First-principles data

Formula  Symmetry  Case  Theory  Remark  Result
MoVSe4  Pmma, No. 51  -  PBEsol  doubtful: it includes the strain energy of another functional's geometry  E_f -0.66 eV per atom
Sr3CaGe2O8  Amm2, No. 38  -  HSE06  -  ρ 5.398 g/cm³; mean nearest-neighbour (NN) spacing 2.053 angstrom; length of lattice vector a 5.390 angstrom; b 5.389 angstrom; c lattice constant 12.21 angstrom; average nearest-neighbor distance around Ca (CN = 9) 2.598 angstrom
MgIrZn2O6  R3, No. 146  neutral vacant Ir site, supercell size: 40 atoms, reference: pure elements  MS-PBEl  doubtful: it includes the strain energy of another functional's geometry  formation energy 7.08 eV
TaW  P4/nmm, No. 129  Pb substituting for Ta, 1 of 16 replaced  TM  -  average DOS within approximately ±0.4 eV of the Fermi level 0.709 states/eV per atom